DFT results

Crystal	Symmetry	Case	Functional	Result
Au2 La1 Li2	I4/mmm	(001) plane strained biaxially by -0.8%	DFT (PBEsol)	density of states within about 0.2 eV of the Fermi level 0.478 states/eV per atom; energy relative to the unstrained cell 0.752 meV/atom; mean in-plane stress, positive in tension -0.762 GPa
Hf3 S5 Te1	P3m1	-	r2SCAN+rVV10	density of states within about 0.2 eV of the Fermi level 0.191 states/eV per atom
Al1 Ba1 O6 Ti2	Cm	+2% [001] uniaxial strain	PBEsol+DMFT	largest lasting moment of a d shell in the paramagnet 0.985 μB; largest instantaneous moment of a d shell 1.380 μB
Pt4 Sr5	C2/m	-	r2SCAN meta-GGA	volume 29 Å³/atom
Sn6S5	C2/m	-	r2SCAN meta-GGA	density of states within about 0.4 eV of the Fermi level 0.264 states/eV per atom
Fe1 Pt2	I4₁/amd	magnetic ordering: ferromagnetic	HSE06 hybrid DFT	computed band gap 0.0 eV
As2 B7 In1 P6	P3m1	(0001) plane strained biaxially by +0.8%	SCAN	density of states within about 0.4 eV of the Fermi level 0.107 states/eV per atom
Al3 Cu2 Ni1 Sc2 Zr1	Amm2	(100) plane strained biaxially by +1.5%	r2SCAN meta-GGA	lattice constant a 3.469 Å; lattice constant b 12.16 Å; lattice constant c 6.963 Å; density 5.063 g/cm³; mean distance to the nearest neighbour 2.595 Å; shortest distance from Sc to its first shell of neighbours 2.735 Å